DFT results

Formula, Case, Method, Remark, Anharmonic wavenumber (Morse estimate) [cm-1]
α-cristobalite SiO2(101) with 4.9 single silanols per nm², "band of the O-H stretch of hydrogen-bonded OH bonded to Si (one mode per cell) at the reacting site before the step O-HfCl3* + HCOOH → O-HfCl2(O2CH)* + HCl (earlier: HfCl4 binds at O-H and loses Cl as HCl), 1.6 nm² cell", r2SCAN+rVV10, such values missed their lab check in r2SCAN+rVV10; rough for a hydrogen-bonded group, 3417